Calculations on an unsupported (100) nanosheet comprising 6 cationic layers of orthorhombic Pca21-ZrO₂ (polar axis c, 1×2 cell, bare, doped with 1 Ti for Zr per 51 Å² cell, dopants in the outermost cation layer) with r²SCAN+rVV10 (remark: not checked against measurements) yield an average effective coordination number of Ti of 4.3, an average Ti bond length of 1.874 Å, a ⟨q_Bader⟩ of Ti of 2.25 e and a mean change in the vectors of bonds distant from the dopant sites of 0.02 Å.